Cd3ZnSeTe3 (space group P3m1) | TASK | median optical excitation energy: 5.622 eV